Calculated properties

A surface Ti atom (bonded to 5 O, and to C of the adsorbate; 0.9 Å below the adsorbate-free surface's top heavy atom) beside the adsorbed product of the step InMe3 → InMe2* + Me* on pristine (110) facet of rutile-type TiO2 (coverage 0.87 per nm²) was studied in r2SCAN+rVV10 (remark: the product may have lower forms), where its distance from Ti to its nearest bonded O neighbour equals 1.94 Å, its distance from Ti to its farthest bonded O neighbor equals 2.37 Å and its length of the Ti-C bond to the adsorbed species equals 2.07 Å.